Calculated properties

Calculations on WIn6O12 (R-3) with r2SCAN yield an optical permittivity ε_opt of 4.83, a frequency of the lowest Γ-point optical mode of 93 cm^-1 and an ω_max(Γ) with LO–TO splitting of 819 cm^-1.
Calculations on cubic rubidium calcium tribromide with r2SCAN yield an optical permittivity ε_opt of 2.80.